Relaxed structures from a DFT study of these cases:
- an O vacancy with added Cl near the interface of amorphous La2O3 on amorphous SiO2
- an O vacancy near the interface of amorphous La2O3 on amorphous SiO2

They can include metastable forms and reference structures, such as a clean host or a free molecule. Learned potentials proposed many of the starting structures, and made any amorphous part.

A periodic cell (ClLa36O123Si35, charge -1), relaxed in r2SCAN:
195
Lattice="11 0 0 0 11 0 0 0 26.0342" pbc="T T T"
Si 1.377 3.887 0.051
La 4.893 10.441 0.086
O 5.725 8.091 0.234
O 0.959 8.2 0.347
La 1.343 0.864 0.486
O 7.407 10.848 0.565
La 8.727 2.991 0.748
O 9.979 0.412 0.803
O 2.739 3.335 0.816
O 0.128 3.286 0.888
La 10.335 6.442 0.898
O 3.011 10.448 1.118
La 2.82 7.013 1.388
O 6.123 3.257 1.499
O 8.802 4.973 2.147
La 7.273 8.965 2.423
O 5.381 10.535 2.428
O 9.535 8.244 2.537
O 0.92 6.08 2.576
O 8.638 2.043 2.815
La 6.481 5.321 2.759
O 1.318 0.922 2.934
O 4.105 5.694 2.901
La 10.072 0.035 3.295
La 2.723 3.789 3.33
La 6.388 1.514 3.389
O 2.73 8.292 3.385
La 3.147 10.622 3.521
O 6.413 7.473 3.957
O 4.072 2.143 4.055
La 9.641 3.905 4.193
La 0.211 7.554 4.219
O 7.93 10.261 4.277
O 7.023 4.1 4.517
O 1.007 3.632 4.875
La 4.018 7.118 4.942
O 0.329 9.814 4.922
O 10.126 1.639 5.027
O 3.564 4.891 5.594
O 10.038 5.761 5.62
O 6.425 1.49 5.673
La 1.238 1.491 5.844
La 7.438 8.531 6.013
O 1.805 7.329 6.073
O 2.945 10.722 6.107
La 5.359 3.479 6.168
La 8.498 1.028 6.492
O 5.264 8.224 6.685
La 1.414 5.093 6.778
La 1.305 9.371 7.107
O 7.36 10.31 7.538
O 8.745 3.072 7.644
O 8.924 7.934 7.732
O 10.573 0.09 7.808
O 1.423 2.772 7.767
La 8.798 5.59 7.791
La 4.915 10.422 7.829
O 6.291 4.968 8.018
O 4.963 2.126 8.169
O 10.907 5.257 8.632
O 2.97 9.438 8.72
O 2.861 5.341 8.872
La 4.86 6.744 8.994
La 9.122 9.788 9.188
La 10.537 2.763 9.328
La 6.962 2.941 9.297
La 3.133 2.928 9.379
O 5.875 8.737 9.468
O 8.735 1.35 10.132
O 8.556 4.534 10.103
La 1.163 6.052 10.447
O 0.1 8.761 10.53
O 2.153 1.21 10.729
Cl 5.176 0.34 10.832
O 1.103 3.763 10.786
La 2.258 9.818 10.851
O 3.164 7.448 11.147
O 6.006 6.465 11.163
O 8.364 9.775 11.498
O 4.079 3.821 11.552
La 6.255 8.765 11.621
O 6.61 2.861 11.675
La 7.888 5.232 12.13
La 8.267 1.109 12.319
Si 5.301 3.316 12.523
La 1.978 2.558 12.576
O 10.64 6.297 12.657
La 10.096 8.731 12.737
La 4.118 6.178 12.818
O 10.944 1.504 12.961
O 1.334 9.544 13.112
O 1.895 5.052 13.246
O 8.798 3.326 13.289
O 8.037 7.493 13.32
O 4.591 2.164 13.421
O 5.806 4.598 13.372
O 3.356 0.044 13.925
Si 0.53 5.66 13.856
O 5.555 7.78 13.916
O 9.499 10.725 14.059
Si 10.608 0.839 14.406
Si 2.05 10.198 14.394
O 6.035 0.304 14.573
Si 7.024 7.73 14.576
Si 9.43 3.507 14.748
O 10.68 4.561 14.714
Si 4.465 1.131 14.784
O 0.931 6.876 14.931
O 0.961 0.212 15.11
O 9.98 2.077 15.318
O 7.391 9.141 15.308
O 3.499 6.4 15.448
O 2.515 8.957 15.361
O 8.237 4.106 15.701
O 7.311 6.595 15.713
Si 2.21 7.427 15.753
Si 6.692 10.497 15.828
O 5.6 4.743 16.263
Si 7.193 5.139 16.381
Si 4.197 5.441 16.618
O 7.79 0.374 16.662
O 5.508 10.093 16.876
O 3.042 4.367 16.977
O 2.061 7.405 17.372
O 0.97 2.855 17.736
O 4.447 6.439 17.875
Si 8.272 1.137 17.99
O 7.603 5.17 17.97
O 9.884 1.309 18.099
O 7.566 2.588 18.142
Si 2.355 3.548 18.184
Si 3.303 7.457 18.427
Si 5.199 9.864 18.43
O 3.902 8.929 18.592
O 3.423 2.443 18.662
Si 10.746 2.519 18.745
O 9.76 3.805 18.904
Si 8.138 3.928 18.861
O 6.509 9.152 19.116
O 4.86 0.262 19.186
O 7.851 0.354 19.332
O 1.9 4.534 19.406
Si 3.797 1.323 19.756
O 2.816 6.935 19.854
Si 7.599 9.94 20.023
O 2.461 0.544 20.242
O 0.357 2.138 20.21
O 9.039 9.222 20.259
O 7.614 4.034 20.388
Si 2.483 5.519 20.543
O 4.447 2.144 21.004
Si 1.13 0.99 21.065
O 3.832 4.796 21.064
O 0.296 8.166 21.231
O 0.098 10.762 21.163
Si 10.26 9.403 21.334
O 6.85 10.216 21.422
O 1.493 5.914 21.777
Si 4.406 3.519 21.853
Si 7.454 3.799 21.97
O 2.842 8.103 22.248
Si 1.327 7.47 22.276
O 7.998 2.335 22.449
O 5.881 3.878 22.367
O 1.655 1.527 22.503
O 8.178 4.976 22.788
O 9.555 9.441 22.778
Si 6.297 10.11 22.901
O 4.745 9.694 23.065
O 3.512 3.31 23.189
Si 3.865 8.378 23.45
O 6.363 0.556 23.626
O 7.162 9.028 23.731
Si 2.466 2.164 23.763
O 4.899 7.194 23.799
O 0.823 7.765 23.78
Si 7.566 1.648 23.868
Si 8.745 8.707 23.941
O 8.986 7.13 23.966
Si 8.325 5.666 24.245
O 8.811 0.842 24.546
O 1.367 2.965 24.67
O 0.961 10.344 24.747
O 3.374 1.3 24.782
O 3.05 8.684 24.831
O 7.024 2.739 24.89
O 6.873 5.945 24.953
Si 1.342 8.832 24.962
O 9.239 4.902 25.282
Si 5.534 6.822 25.277
O 9.161 9.294 25.386
La 4.884 3.486 25.693
O 1.394 5.462 25.899
Si 8.842 10.834 25.871
O 4.558 5.767 26.004

A periodic cell (ClLa36O123Si35, charge +2, net moment 1 μB), relaxed in r2SCAN:
195
Lattice="11 0 0 0 11 0 0 0 26.0342" pbc="T T T"
O 4.61 5.757 0.041
La 4.887 10.425 0.034
Si 1.39 3.876 0.101
O 5.784 8.083 0.259
O 0.959 8.163 0.384
La 1.373 0.845 0.502
O 7.439 10.877 0.616
La 8.757 2.97 0.671
O 10.016 0.423 0.799
La 10.352 6.399 0.824
O 2.758 3.349 0.874
O 0.135 3.326 0.971
O 3.034 10.443 1.135
La 2.826 6.947 1.373
O 6.091 3.198 1.526
O 8.757 5.006 2.105
La 7.264 8.905 2.343
O 5.408 10.489 2.402
O 0.896 5.985 2.584
O 9.544 8.357 2.604
O 8.689 2.046 2.756
La 6.495 5.208 2.818
O 4.113 5.638 2.946
O 1.392 0.927 3.04
La 6.475 1.444 3.248
La 2.778 3.734 3.345
La 10.07 10.989 3.265
O 2.723 8.243 3.384
La 3.201 10.556 3.515
La 9.784 3.903 4.039
O 6.449 7.426 3.961
O 4.241 2.125 4.221
La 0.219 7.533 4.163
O 7.901 10.381 4.247
O 7.051 3.831 4.567
O 1.065 3.587 4.851
La 4.054 7.108 4.924
O 10.053 1.663 5.016
O 0.262 9.791 4.963
O 5.881 1.136 5.615
O 3.633 4.862 5.618
O 10.059 5.729 5.577
La 1.156 1.409 5.834
La 7.478 8.613 5.935
O 1.838 7.308 6.06
O 2.886 10.672 6.059
La 5.365 3.494 6.206
La 8.335 1.174 6.352
La 1.44 5.069 6.732
O 5.312 8.258 6.691
La 1.252 9.291 7.063
O 7.4 10.416 7.47
O 8.602 3.118 7.62
La 4.85 10.502 7.625
O 10.464 0.363 7.731
O 1.498 2.76 7.736
La 8.809 5.658 7.703
O 8.948 8.015 7.691
O 6.247 5.039 7.998
O 5.065 2.072 8.291
O 10.897 5.235 8.547
O 2.919 9.442 8.612
O 2.867 5.37 8.867
La 4.787 6.878 8.936
La 10.507 2.754 9.134
La 9.16 9.946 9.091
La 3.152 2.954 9.369
La 6.958 3.116 9.368
O 5.589 9.052 9.585
O 8.764 1.407 10.1
O 8.593 4.627 10.13
La 1.143 6.027 10.4
O 0.208 8.783 10.51
O 1.08 3.693 10.706
O 2.441 1.205 10.82
La 2.358 9.739 10.77
O 6.08 6.469 11.033
O 3.149 7.387 11.081
O 8.526 9.815 11.432
La 6.488 8.644 11.546
O 4.104 3.811 11.618
O 6.542 2.634 11.75
Cl 5.02 0.047 12.005
La 8.052 5.309 12.173
La 8.464 1.146 12.288
La 1.895 2.631 12.531
Si 5.356 3.366 12.557
O 10.615 6.306 12.644
La 10.229 8.785 12.711
La 4.153 6.216 12.775
O 10.968 1.442 13.015
O 1.902 5.113 13.132
O 1.544 9.693 13.123
O 8.864 3.356 13.268
O 5.928 4.665 13.3
O 8.137 7.584 13.352
O 4.618 2.345 13.68
Si 0.55 5.677 13.819
O 5.628 7.838 13.818
Si 4.785 0.779 13.975
O 9.521 10.682 14.1
O 3.403 0.174 14.459
Si 10.607 0.808 14.479
Si 2.063 10.204 14.544
Si 7.061 7.771 14.572
O 6.167 0.422 14.7
Si 9.472 3.519 14.749
O 10.766 4.524 14.669
O 0.96 6.885 14.887
O 0.937 0.177 15.219
O 9.97 2.074 15.329
O 3.522 6.366 15.422
O 2.535 8.923 15.417
O 7.342 9.163 15.374
O 8.283 4.154 15.668
O 7.297 6.605 15.675
Si 2.23 7.376 15.769
Si 6.749 10.518 15.97
O 5.626 4.719 16.215
Si 7.21 5.152 16.367
Si 4.221 5.403 16.607
O 7.867 0.356 16.765
O 3.081 4.303 16.945
O 5.454 10.27 16.898
O 2.076 7.323 17.378
O 0.963 2.894 17.77
O 4.466 6.395 17.863
O 7.605 5.183 17.951
Si 8.305 1.159 18.1
O 9.91 1.335 18.194
O 7.583 2.606 18.156
Si 2.376 3.548 18.195
Si 3.332 7.424 18.425
O 3.922 8.906 18.511
Si 5.184 9.892 18.45
O 3.416 2.398 18.645
Si 10.758 2.573 18.811
O 9.754 3.848 18.943
Si 8.133 3.96 18.878
O 6.543 9.193 19.033
O 4.824 0.238 19.269
O 7.839 0.395 19.435
O 1.974 4.565 19.399
Si 3.76 1.322 19.8
O 2.875 6.958 19.875
Si 7.594 9.93 20.036
O 2.421 0.553 20.279
O 0.381 2.217 20.274
O 9.039 9.229 20.272
O 7.569 4.059 20.39
Si 2.51 5.546 20.564
O 4.396 2.169 21.032
Si 1.103 1.022 21.11
O 3.84 4.829 21.131
O 0.035 10.825 21.191
O 0.331 8.227 21.252
Si 10.255 9.43 21.351
O 6.776 10.084 21.415
O 1.481 5.941 21.764
Si 4.393 3.533 21.895
Si 7.442 3.813 21.974
Si 1.332 7.487 22.291
O 2.862 8.088 22.296
O 5.876 3.854 22.414
O 8.016 2.357 22.453
O 1.645 1.521 22.558
O 8.163 5.005 22.777
O 9.551 9.43 22.799
Si 6.298 10.063 22.92
O 3.5 3.319 23.24
O 4.749 9.674 23.187
Si 3.878 8.332 23.505
O 6.398 0.532 23.594
Si 2.464 2.159 23.801
O 4.922 7.152 23.846
O 0.825 7.758 23.805
O 7.171 9.002 23.77
Si 7.577 1.641 23.85
O 9.016 7.122 24.047
Si 8.757 8.697 23.97
Si 8.343 5.651 24.243
O 8.821 0.857 24.566
O 1.367 2.927 24.747
O 3.391 1.303 24.821
O 1.002 10.321 24.803
O 7.016 2.711 24.893
O 3.06 8.615 24.898
O 6.908 5.904 25
Si 1.354 8.799 24.997
O 9.283 4.855 25.243
Si 5.58 6.801 25.316
O 9.166 9.3 25.416
La 4.896 3.486 25.653
O 1.412 5.448 25.902
Si 8.862 10.843 25.883

A periodic cell (ClLa36O123Si35, charge +3), relaxed in r2SCAN:
195
Lattice="11 0 0 0 11 0 0 0 26.0342" pbc="T T T"
La 4.886 10.462 0.004
Si 1.434 3.851 0.06
O 4.678 5.757 0.14
O 5.772 8.11 0.285
O 0.926 8.123 0.372
La 1.355 0.826 0.461
O 7.42 10.876 0.589
La 8.729 2.949 0.694
O 9.982 0.455 0.814
O 2.77 3.282 0.849
La 10.437 6.245 0.75
O 0.131 3.408 0.921
O 3.025 10.427 1.122
La 2.867 7.049 1.366
O 6.111 3.232 1.507
O 8.788 5.007 2.118
La 7.233 8.99 2.377
O 5.398 10.558 2.429
O 0.967 6.02 2.567
La 6.449 5.299 2.697
O 9.535 8.543 2.744
O 8.639 2.061 2.821
O 1.313 0.924 2.997
O 4.099 5.705 2.959
La 10.05 0.013 3.265
La 6.38 1.543 3.322
La 2.702 3.825 3.298
O 2.732 8.293 3.394
La 3.185 10.617 3.481
O 6.426 7.481 3.96
O 4.049 2.146 4.113
La 9.633 3.938 4.129
La 0.23 7.56 4.127
O 7.877 10.384 4.354
O 6.953 3.976 4.495
O 0.977 3.651 4.848
La 4.051 7.133 4.931
O 0.332 9.846 4.963
O 10.057 1.676 5.05
O 3.584 4.893 5.621
O 9.988 5.813 5.59
O 6.154 1.308 5.728
La 1.212 1.482 5.778
O 1.803 7.338 6.037
La 7.499 8.536 5.961
O 2.946 10.708 6.084
La 5.352 3.522 6.188
La 8.367 1.063 6.391
La 1.408 5.109 6.735
O 5.354 8.222 6.742
La 1.293 9.343 7.053
O 8.63 3.094 7.592
O 7.409 10.354 7.576
La 4.908 10.528 7.636
O 1.494 2.778 7.707
O 10.572 0.264 7.752
La 8.769 5.633 7.763
O 8.923 7.975 7.782
O 6.222 4.984 8.002
O 5.027 2.029 8.31
O 10.883 5.228 8.566
O 2.974 9.339 8.584
O 2.857 5.394 8.851
La 4.743 6.874 8.943
La 10.523 2.751 9.135
La 9.259 9.891 9.156
La 6.968 3.02 9.334
La 3.148 2.96 9.36
O 5.394 9.158 9.657
O 8.795 1.373 10.089
O 8.576 4.576 10.101
La 1.14 6.027 10.421
O 0.235 8.79 10.532
O 1.088 3.687 10.701
O 2.433 1.186 10.787
La 2.4 9.733 10.788
O 6.103 6.521 10.987
O 3.142 7.366 11.094
O 8.536 9.79 11.451
O 4.105 3.806 11.598
La 6.487 8.654 11.567
O 6.546 2.619 11.724
Cl 5.01 0.047 12.046
La 8.055 5.303 12.151
La 8.482 1.148 12.294
La 1.906 2.617 12.526
Si 5.364 3.361 12.529
O 10.618 6.299 12.632
La 4.145 6.205 12.797
La 10.248 8.78 12.754
O 10.973 1.457 13.021
O 1.899 5.101 13.126
O 1.577 9.73 13.115
O 5.943 4.674 13.249
O 8.866 3.364 13.255
O 8.141 7.572 13.344
O 4.63 2.367 13.675
Si 0.549 5.672 13.815
O 5.639 7.838 13.79
Si 4.793 0.806 14.008
O 9.532 10.689 14.093
O 3.409 0.21 14.496
Si 10.611 0.819 14.487
Si 7.066 7.77 14.567
Si 2.077 10.226 14.554
O 6.177 0.454 14.725
Si 9.464 3.527 14.745
O 10.761 4.529 14.668
O 0.962 6.899 14.862
O 0.936 0.184 15.224
O 9.955 2.08 15.325
O 7.347 9.176 15.337
O 3.516 6.37 15.411
O 2.537 8.929 15.408
O 8.27 4.164 15.648
O 7.284 6.613 15.678
Si 2.227 7.384 15.762
Si 6.752 10.514 15.975
O 5.616 4.722 16.19
Si 7.199 5.153 16.363
Si 4.21 5.397 16.598
O 7.869 0.33 16.789
O 3.071 4.295 16.923
O 5.449 10.238 16.881
O 2.07 7.324 17.368
O 0.957 2.882 17.757
O 7.593 5.168 17.944
O 4.454 6.384 17.855
Si 8.303 1.141 18.122
O 9.908 1.321 18.198
O 7.579 2.588 18.165
Si 2.372 3.534 18.177
Si 3.325 7.417 18.422
Si 5.186 9.876 18.44
O 3.92 8.896 18.512
O 3.417 2.385 18.619
Si 10.757 2.564 18.805
O 9.751 3.839 18.934
Si 8.13 3.949 18.874
O 6.55 9.181 19.014
O 4.832 0.23 19.248
O 1.978 4.55 19.384
O 7.844 0.379 19.462
Si 3.761 1.309 19.775
O 2.866 6.946 19.87
Si 7.593 9.903 20.035
O 2.422 0.536 20.251
O 0.386 2.207 20.266
O 9.038 9.201 20.274
O 7.569 4.06 20.387
Si 2.51 5.529 20.551
O 4.394 2.156 21.01
Si 1.105 1 21.086
O 3.841 4.816 21.122
O 0.348 8.215 21.243
O 0.032 10.809 21.177
Si 10.261 9.408 21.343
O 6.759 10.022 21.411
O 1.484 5.919 21.756
Si 4.394 3.516 21.876
Si 7.438 3.819 21.968
Si 1.342 7.465 22.278
O 2.876 8.061 22.309
O 5.872 3.838 22.412
O 1.656 1.484 22.538
O 8.025 2.373 22.462
O 8.132 5.033 22.77
O 9.568 9.396 22.8
Si 6.315 10.021 22.925
O 3.509 3.292 23.228
O 4.768 9.639 23.237
Si 3.877 8.303 23.53
O 6.427 0.499 23.579
Si 7.583 1.632 23.842
Si 2.478 2.123 23.771
O 0.823 7.726 23.793
O 7.192 8.958 23.773
O 4.902 7.114 23.898
Si 8.781 8.677 23.982
O 9.055 7.102 24.105
Si 8.341 5.642 24.243
O 8.835 0.867 24.564
O 1.379 2.891 24.722
O 3.396 1.26 24.797
O 0.973 10.29 24.805
O 6.999 2.678 24.901
O 3.04 8.599 24.911
O 6.928 5.918 25.033
Si 1.331 8.767 24.986
O 9.265 4.788 25.214
Si 5.598 6.809 25.357
O 9.178 9.31 25.42
La 4.9 3.496 25.625
O 1.518 5.426 25.864
Si 8.852 10.848 25.874

A periodic cell (ClLa36O123Si35, net moment 1 μB), relaxed in r2SCAN:
195
Lattice="11 0 0 0 11 0 0 0 26.0342" pbc="T T T"
O 4.574 5.744 0.013
Si 1.357 3.883 0.056
La 4.866 10.435 0.085
O 5.717 8.081 0.261
O 0.92 8.177 0.364
La 1.317 0.866 0.488
O 7.389 10.83 0.559
O 9.954 0.426 0.808
La 8.7 2.966 0.763
O 2.718 3.331 0.823
O 0.104 3.297 0.897
La 10.314 6.4 0.898
O 2.984 10.451 1.113
La 2.803 6.989 1.385
O 6.104 3.21 1.51
O 8.759 4.942 2.178
La 7.232 8.931 2.403
O 5.362 10.513 2.433
O 0.896 6.061 2.584
O 9.496 8.236 2.557
O 8.594 2.007 2.832
La 6.437 5.258 2.774
O 1.284 0.942 2.937
O 4.077 5.66 2.917
La 10.034 0.017 3.286
La 2.674 3.751 3.321
La 6.347 1.475 3.415
O 2.756 8.263 3.37
La 3.096 10.591 3.511
O 6.411 7.435 3.962
O 4.07 2.164 4.07
La 9.582 3.852 4.237
La 0.153 7.514 4.204
O 7.899 10.236 4.315
O 6.935 3.958 4.529
O 0.955 3.591 4.882
La 4.027 7.094 4.927
O 0.356 9.802 4.854
O 10.048 1.587 5.058
O 3.568 4.862 5.604
O 9.98 5.737 5.619
O 6.265 1.324 5.769
La 1.179 1.432 5.847
O 1.81 7.287 6.029
La 7.499 8.528 5.979
O 2.94 10.698 6.029
La 5.305 3.411 6.168
La 8.407 1.013 6.519
La 1.422 5.065 6.73
O 5.308 8.164 6.758
La 1.216 9.305 7.034
O 8.696 3.145 7.549
O 9.268 8.064 7.493
O 7.4 10.216 7.613
O 10.629 0.218 7.748
O 1.5 2.763 7.746
La 4.87 10.458 7.651
La 8.834 5.708 7.799
O 6.239 4.976 8.029
O 5.001 1.994 8.323
O 10.902 5.231 8.572
O 2.867 9.483 8.57
O 2.856 5.357 8.855
La 4.758 6.804 8.925
La 9.309 9.79 9.138
La 10.511 2.785 9.158
La 6.97 3.046 9.274
La 3.157 2.946 9.384
O 5.367 9.047 9.688
O 8.77 1.372 10
O 8.653 4.457 10.114
La 1.12 6.041 10.42
O 0.283 8.813 10.505
O 1.097 3.687 10.741
La 2.483 9.709 10.753
O 2.527 1.197 10.877
O 5.984 6.397 11.027
O 3.076 7.322 11.09
La 6.612 8.566 11.438
O 8.577 9.915 11.476
O 4.113 3.826 11.623
O 6.547 2.632 11.681
Cl 5.143 10.985 12.04
La 8.087 5.342 12.066
La 8.497 1.168 12.214
La 1.94 2.616 12.55
Si 5.39 3.371 12.522
La 4.187 6.205 12.748
O 10.689 6.285 12.656
La 10.246 8.77 12.671
O 10.962 1.47 12.988
O 1.579 9.698 13.11
O 1.949 5.063 13.233
O 8.88 3.407 13.252
O 5.974 4.65 13.288
O 8.206 7.564 13.402
O 4.658 2.337 13.645
O 5.68 7.85 13.759
Si 0.587 5.663 13.855
Si 4.83 0.776 13.951
O 9.542 10.688 14.105
O 3.444 0.178 14.442
Si 10.611 0.83 14.449
Si 2.085 10.233 14.52
Si 7.085 7.774 14.557
O 6.188 0.46 14.739
Si 9.468 3.544 14.735
O 10.758 4.556 14.725
O 0.986 6.894 14.911
O 0.972 0.237 15.179
O 9.968 2.092 15.31
O 3.558 6.418 15.439
O 2.531 8.966 15.437
O 7.345 9.164 15.38
O 8.274 4.152 15.677
O 7.26 6.62 15.697
Si 2.25 7.412 15.77
Si 6.755 10.517 15.969
O 5.619 4.713 16.229
Si 7.205 5.157 16.358
Si 4.228 5.427 16.606
O 7.864 0.334 16.803
O 3.071 4.339 16.939
O 5.448 10.258 16.887
O 2.094 7.35 17.384
O 0.972 2.895 17.76
O 7.6 5.187 17.95
O 4.476 6.398 17.883
Si 8.307 1.161 18.114
O 9.913 1.337 18.192
O 7.587 2.608 18.166
Si 2.377 3.565 18.18
Si 3.343 7.433 18.432
Si 5.194 9.901 18.441
O 3.938 8.912 18.542
O 3.426 2.419 18.622
Si 10.763 2.578 18.797
O 9.764 3.857 18.92
Si 8.14 3.969 18.871
O 6.56 9.214 19.018
O 4.833 0.257 19.246
O 1.966 4.569 19.394
O 7.854 0.417 19.468
Si 3.764 1.336 19.774
O 2.87 6.961 19.876
Si 7.599 9.941 20.039
O 2.42 0.564 20.236
O 0.378 2.22 20.262
O 9.044 9.233 20.251
O 7.604 4.072 20.392
Si 2.507 5.548 20.56
O 4.399 2.177 21.007
Si 1.109 1.021 21.089
O 3.842 4.831 21.11
O 0.323 8.22 21.23
O 0.047 10.818 21.167
Si 10.255 9.428 21.339
O 6.77 10.064 21.41
O 1.478 5.941 21.758
Si 4.398 3.536 21.881
Si 7.456 3.816 21.976
Si 1.324 7.491 22.283
O 2.847 8.103 22.278
O 8.022 2.359 22.448
O 5.883 3.862 22.379
O 1.663 1.516 22.526
O 8.164 5.003 22.792
O 9.536 9.429 22.775
Si 6.287 10.072 22.92
O 3.503 3.32 23.213
O 4.736 9.685 23.16
Si 3.855 8.355 23.499
O 6.384 0.552 23.557
Si 2.462 2.166 23.783
O 4.888 7.168 23.834
O 0.804 7.764 23.784
O 7.164 9.016 23.767
Si 7.571 1.647 23.851
O 9 7.123 24.008
Si 8.75 8.697 23.958
Si 8.323 5.66 24.261
O 8.804 0.836 24.543
O 1.351 2.955 24.681
O 3.377 1.306 24.799
O 0.957 10.33 24.763
O 7.007 2.716 24.886
O 3.026 8.642 24.876
O 6.88 5.942 24.983
Si 1.318 8.814 24.985
O 9.229 4.87 25.286
Si 5.535 6.806 25.309
O 9.175 9.298 25.394
La 4.873 3.462 25.7
O 1.378 5.457 25.897
Si 8.827 10.832 25.87

A periodic cell (ClLa36O123Si35, net moment 1 μB), relaxed in r2SCAN:
195
Lattice="11 0 0 0 11 0 0 0 26.0342" pbc="T T T"
La 4.94 10.482 0.015
Si 1.399 3.877 0.06
O 5.727 8.114 0.222
O 0.946 8.217 0.313
La 1.376 0.841 0.487
O 7.443 10.849 0.5
O 10.003 0.429 0.8
La 8.762 2.978 0.751
O 2.775 3.332 0.809
O 0.161 3.284 0.925
La 10.367 6.433 0.859
O 3.061 10.4 1.071
La 2.842 7.106 1.344
O 6.113 3.304 1.523
O 8.859 4.963 2.134
La 7.301 9.031 2.385
O 5.432 10.64 2.373
O 0.977 6.11 2.526
O 9.526 8.242 2.52
La 6.546 5.399 2.732
O 1.348 0.815 2.933
O 8.662 2.046 2.851
O 4.169 5.806 2.875
La 10.101 0.032 3.305
La 2.831 3.935 3.268
La 6.419 1.603 3.415
O 2.73 8.338 3.363
La 3.267 10.603 3.442
O 6.424 7.553 3.938
O 3.946 2.154 4.183
La 9.745 3.91 4.151
La 0.203 7.528 4.199
O 7.93 10.324 4.252
O 6.965 4.145 4.476
O 1.096 3.761 4.762
La 4.044 7.186 4.928
O 10.305 1.667 5.035
O 0.149 9.739 5.016
La 1.532 1.604 5.589
O 3.634 4.978 5.582
O 10.053 5.753 5.582
O 6.549 1.601 5.687
O 1.824 7.361 6.037
La 7.465 8.53 5.965
O 2.984 10.671 6.059
La 5.398 3.538 6.198
La 8.604 0.999 6.438
O 5.309 8.212 6.729
La 1.487 5.141 6.774
La 1.304 9.405 7.061
O 7.386 10.334 7.495
O 1.581 2.741 7.641
O 8.913 2.962 7.742
La 8.899 5.549 7.804
O 8.786 7.872 7.751
La 4.941 10.405 7.853
O 6.314 4.96 7.984
O 10.544 0.033 8.052
O 5.056 2.09 8.243
O 0.035 5.654 8.55
O 3.002 9.379 8.703
O 2.978 5.303 8.878
La 4.955 6.759 8.942
La 10.786 2.177 9.232
La 8.946 9.664 9.232
La 7.105 2.937 9.3
La 3.217 2.964 9.326
O 6.011 8.815 9.497
O 8.427 4.71 10.104
O 8.766 1.3 10.206
O 1.841 1.194 10.518
La 1.119 6.052 10.45
O 0.003 8.68 10.63
O 1.04 3.734 10.689
La 2.133 9.764 10.771
Cl 4.814 0.249 11.061
O 5.927 6.504 11.189
O 3.082 7.481 11.205
O 4.03 3.738 11.598
O 8.317 9.777 11.595
O 6.556 2.729 11.694
La 6.201 8.783 11.674
La 7.892 5.28 12.151
La 8.334 1.112 12.369
La 1.835 2.59 12.425
Si 5.298 3.301 12.527
O 10.55 6.262 12.693
La 4.074 6.175 12.792
La 10.076 8.715 12.797
O 10.899 1.478 13.03
O 1.369 9.654 13.128
O 1.823 5.018 13.212
O 8.785 3.347 13.317
O 5.806 4.593 13.339
O 7.984 7.512 13.361
O 4.583 2.221 13.566
Si 0.477 5.632 13.862
O 5.496 7.783 13.967
O 3.4 0.035 14.185
O 9.505 10.687 14.169
Si 10.59 0.827 14.491
Si 2.019 10.194 14.48
O 6.109 0.338 14.637
Si 6.967 7.714 14.613
Si 4.597 1.039 14.671
Si 9.404 3.505 14.783
O 10.666 4.543 14.765
O 0.902 6.865 14.912
O 0.968 0.237 15.192
O 9.939 2.072 15.368
O 3.457 6.357 15.436
O 2.466 8.925 15.401
O 7.342 9.114 15.38
O 8.206 4.091 15.732
O 7.259 6.576 15.739
Si 2.174 7.382 15.762
Si 6.727 10.483 15.917
O 5.569 4.693 16.246
Si 7.155 5.118 16.401
Si 4.171 5.405 16.603
O 7.817 0.344 16.743
O 5.438 10.221 16.873
O 3.03 4.313 16.961
O 2.038 7.349 17.38
O 0.943 2.867 17.771
O 4.434 6.406 17.851
O 7.55 5.159 17.989
Si 8.274 1.136 18.073
O 9.881 1.31 18.174
O 7.55 2.579 18.177
Si 2.349 3.529 18.198
Si 3.3 7.43 18.413
Si 5.176 9.873 18.43
O 3.9 8.908 18.53
O 3.407 2.388 18.626
Si 10.73 2.542 18.799
O 9.73 3.819 18.936
Si 8.106 3.934 18.889
O 6.53 9.163 19.015
O 4.831 0.232 19.238
O 7.829 0.362 19.41
O 1.949 4.525 19.422
Si 3.766 1.312 19.776
O 2.848 6.935 19.855
Si 7.599 9.895 20.003
O 9.053 9.199 20.204
O 2.425 0.541 20.251
O 0.355 2.179 20.259
O 7.568 4.051 20.406
Si 2.516 5.524 20.557
O 4.411 2.161 21.001
Si 1.105 0.996 21.091
O 3.868 4.82 21.089
O 0.336 8.189 21.184
O 0.053 10.784 21.155
Si 10.261 9.392 21.297
O 6.811 10.044 21.394
O 1.508 5.928 21.769
Si 4.398 3.522 21.874
Si 7.445 3.813 21.991
Si 1.347 7.49 22.247
O 2.869 8.112 22.234
O 5.875 3.835 22.415
O 1.654 1.504 22.526
O 8.043 2.37 22.456
O 9.538 9.386 22.73
O 8.144 5.016 22.79
Si 6.323 10.066 22.899
O 4.764 9.699 23.121
O 3.481 3.322 23.193
O 6.433 0.541 23.548
Si 3.882 8.367 23.45
O 0.819 7.793 23.741
Si 2.469 2.152 23.776
O 4.928 7.188 23.785
O 7.185 9.011 23.766
Si 7.611 1.642 23.853
Si 8.772 8.69 23.944
O 9.013 7.115 24.031
Si 8.326 5.655 24.265
O 8.873 0.851 24.515
O 1.366 2.925 24.698
O 0.996 10.364 24.722
O 3.411 1.3 24.777
O 3.048 8.652 24.822
O 7.038 2.688 24.908
Si 1.346 8.844 24.93
O 6.883 5.935 24.995
O 9.243 4.855 25.27
Si 5.543 6.833 25.277
O 9.234 9.311 25.358
La 4.916 3.518 25.678
Si 8.893 10.844 25.838
O 1.411 5.448 25.876
O 4.549 5.789 25.993
